According to LDA, the (010) surface of Ag1 Al1 Sr2 (space group P2$_{1}$/m) (4.7 Å slab) has a work function φ of 2.31 eV. At the PBEsol level, a (100) film of PdNi4 (about 7 Å thick ({211} on the underlying cubic axes), with Co for the outermost Ni) shows a work function φ of 4.70 eV. At the LDA level, the (110) surface of AuGaTe3 (space group P-1) (13.3 Å film) (remark: doubtful) shows a work function φ of 5.30 eV. At the PBEsol level, the (11-20) surface of VFe4AlSi2 (space group R-3m) (3.9 Å film) (remark: doubtful) shows a work function φ of 4.76 eV. At the HSE06 level, the (100) surface of TaNb2W2Mo (space group Cmmm) (9.6 Å film) shows a work function φ of 3.75 eV. According to HSE06, the (101) surface of Fe1 Rh2 Ti3 (space group P4/mmm) (8.4 Å slab) has a work function φ of 3.49 eV. According to PBEsol, a 2D sheet of Nb1 Sb1 Se4 (space group C2/m) (1 layer thick) has a work function φ of 5.34 eV. At the GAM level, the (11$\bar{2}$0) surface of ordered Ba$_{0.5}$Ca$_{0.5}$As (space group P$\bar{6}$m2) (14.2 Å slab) (remark: doubtful) shows a work function φ of 2.59 eV. At the SOGGA level, the (11$\bar{2}$0) surface of C2 Hf1 Ti2 (space group R$\bar{3}$m) (7.9 Å slab) shows a work function φ of 3.26 eV. According to r2SCAN+SOC, the (10$\bar{1}$0) surface of In3 Ir2 Mg3 Pt1 (space group P$\bar{6}$2m) (19.7 Å slab) has a work function φ of 4.14 eV. At the r2SCAN level, the (110) surface of MnPdAl2 (space group P4/mmm) (6.0 Å film) shows a work function φ of 4.75 eV. According to r2SCAN+D3(BJ), the (010) surface of Au2ZnAl2 (space group Pmmn) (8.7 Å film) has a work function φ of 4.53 eV. According to HISS, the (110) surface of Fe4Pt (space group I4/m) (9.2 Å film) has a work function φ of 3.60 eV. At the r2SCAN level, the (110) surface of ZrV2Ru3 (space group P4/mmm) (8.4 Å film) shows a work function φ of 4.39 eV. At the HSE06 level, the (100) surface of VAu (space group P21/m) (8.2 Å film) shows a work function φ of 4.45 eV. At the HSE06 level, the (010) surface of C1 Fe1 Ge2 Mn1 Sc2 (space group Cm) (7.3 Å slab) (remark: doubtful) shows a work function φ of 4.09 eV.